{"compound": "wurtzite-type GaN with magnesium substituted on 16.7% and titanium on 16.7% of the cation sites", "system": "ε = 0% (biaxial), (0001) film, Ga₃₂Mg₈Ti₈N₄₈ SQS supercell, collective wurtzite-to-wurtzite inversion via the layered-hexagonal geometry", "method": "PBEsol", "remark": "the same calculation in r2SCAN+rVV10 missed its lab check; real films switch at far lower fields", "intrinsic switching field from the maximum slope of the energy path, forward [MV/cm]": 26.8, "Ec,int from the path's maximum slope, backward direction [MV/cm]": 27.0}